According to DFT-PBEsol, the (010) surface of BaCuF4 in Cmc21 (14.3 Å film) has a surface energy of 0.3 J/m².

At the DFT-PBE level, Ru6LaDyB3C in P-6m2 shows a density of states within about 0.4 eV of the Fermi level of 0.925 states/eV per atom, a spin polarisation near the Fermi level of -30.66 % and a largest spin moment on one atom of 4.668 μB.

According to DFT-r2SCAN, B2 AuLu(110) in Pm-3m (10.0 Å thick film) (remark: doubtful: it includes the strain energy of another functional's geometry) has a surface energy of 1.2 J/m².

According to DFT-PBEsol, an ultrathin sheet of ordered PtSe1.25S0.75 (remark: doubtful) has an ionization potential of 5.8 eV.

At the r²SCAN+rVV10 level, ordered BiAl0.5Ga0.5O3 in R3 shows a formation energy of -2.0 eV per atom.

According to DFT-PBEsol, B2 AlRu has a density of states within about 0.2 eV of the Fermi level of 0.803 states/eV per atom and a mean Fermi velocity of 5.517 10⁵ m/s.

According to DFT-PBEsol, ordered In0.5Ga0.5Sb in P3m1 has a lattice constant a of 4.454 Å and a lattice constant c of 7.351 Å.

According to DFT-PBEsol, the (010) surface of SnGeSTe in Cm (4.2 Å film) has an electron affinity of 3.9 eV.

According to DFT-PBEsol, the (001) surface of rock-salt HfN in Fm-3m (6.8 Å film) has a density of states within about 0.2 eV of the Fermi level of 0.310 states/eV per atom.

According to GFN1-xTB (tight binding), Sb substituting for Ge (next to 4 Si) in SiGe in P3m1 (1 in 16) has a calculated gap between filled and empty levels of 0.000 eV.

At the DFT-PBEsol level, FeCo(010) in Cmmm (6.0 Å thick film) shows a surface energy of 2.6 J/m².

At the MACE-MPA-0 (machine-learned potential) level, Na_{Hf} in MoHfC2 in P-3m1 (site fraction 1/9) shows a substitution energy of 3.6 eV.

At the optB88-vdW level, B1 InN(001) (4.7 Å thick film) shows a surface energy of 1.0 J/m².

At the DFT-PBE level, V_{Zn}[0] in ZnMg2O3 in P-3m1 (+3% equibiaxial strain in (0001) ∥ cubic {111}, supercell size: 24 atoms, pure elemental reservoirs) (remark: doubtful: it includes the strain energy of another functional's geometry) shows a formation energy of 5.0 eV.

At the PBEsol+D3(BJ) level, a sheet of ε-InSe in P-6m2 (2 layers) shows an ionization potential of 5.5 eV.

At the DFT-PBEsol level, P_{As}[0] (site 1 of 3) in Ga6NP2As3 in Cm (36-atom supercell, elemental reference states) (remark: doubtful: it includes the strain energy of another functional's geometry) shows a formation energy of -0.3 eV.

At the DFT-r2SCAN level, AlBNAs(010) in Cm (5.3 Å thick film) shows an electron affinity of 3.7 eV.

According to DFT-r2SCAN, Cu2SrAs2 in P-3m1 has a lattice constant a of 4.055 Å and a lattice constant c of 7.244 Å.

At the DFT-PBEsol level, Ba2CaF6 in P-3m1 shows a formation energy of -3.9 eV per atom.

According to MS2, ordered Sc0.75In0.25N in Pm-3m has a shear modulus (Hill average) of 146.7 GPa, a Young's modulus (Hill average) of 356.2 GPa, an energy of mixing from InN and ScN in the Fm-3m structure of 41.58 meV/atom, a Poisson's ratio (Hill average) of 0.214, a longitudinal speed of sound in a polycrystal of 8.643 km/s and a transverse speed of sound in a polycrystal of 5.214 km/s.

At the vdW-DF-cx level, Al_{Pd} in Pd in Fm-3m (site fraction 1/27) shows a density of states within about 0.4 eV of the Fermi level of 1.521 states/eV per atom.

According to DFT-PBE, Zn5MgO6 in Cm has a formation energy of -1.6 eV per atom.

At the GFN1-xTB (tight binding) level, GeSi3 in R-3 shows a volume of 21 Å³ per atom.

At the AM05 level, ordered MgSn0.5Si0.5N2 in I-4 shows a calculated widest gap near the Fermi level of 2.275 eV and a calculated gap between filled and empty levels of 2.275 eV.